{"formula": "Al2O3 on Al0.25Ga0.75N(0001)", "case": "N atom (bonded to 2 Al at 1.92 to 1.99 Å and 2 Ga at 1.94 to 1.96 Å; 3.2 Å from the defect's centre; 0.8 Å into the Al0.25Ga0.75N from the interface at the N face (000-1) of Al0.25Ga0.75N) at an N dangling bond (backed by three Ga) with O in place of the N (charge 0; 1.2 Å into the Al0.25Ga0.75N from the interface at the N face (000-1) of Al0.25Ga0.75N) in a stack", "xc": "HSE06 ΔSCF", "remark": "atoms' shifts narrowly missed their lab check; one small model of the interface; the glass has partly ordered", "core-level N 1s binding-energy shift (relative to the mean line inside the Al0.25Ga0.75N without the defect) [eV]": 0.05}
{"formula": "amorphous In-Zn-O with In:Zn = 2:1", "case": "Zn atom (bonded to 4 O; 3.29 Å from the defect) at interstitial H (charge +1; as a hydroxyl; nearest metals In at 2.6 Å, In at 2.7 Å, In at 3.0 Å, In at 3.1 Å and In at 3.1 Å)", "xc": "DFT (r2SCAN)", "remark": "such values missed their lab check; a learned potential made the glass; includes a lasting rearrangement of the glass", "quadrupole coupling C_Q of ⁶⁷Zn [MHz]": -32.3, "field-gradient asymmetry η": 0.67}
{"formula": "otherwise unpassivated InAs(110) surface", "case": "reaction AsH2* → AsH* + H* (decomposition of an adsorbed fragment; the group's H moves to a surface As atom that is three or more bonds from its site) at two bonded surface atoms (In-AsH2 and As-H), A = 1.57 nm² per surface cell", "xc": "RPBE//r2SCAN+rVV10", "remark": "r2SCAN+rVV10 missed its lab check on barriers; a higher saddle may lie on the way; the surface rearranged as it relaxed", "activation barrier [eV]": 1.29, "reverse barrier [eV]": 0.42}
{"formula": "gaseous SiHBr2I", "case": "name: dibromoiodosilane", "xc": "binary-encounter-Bethe (BEB) theory on G0W0 levels//ωB97X-D3(BJ)", "remark": "not checked against measurements", "electron energy at the peak of the ionization cross section [eV]": 58}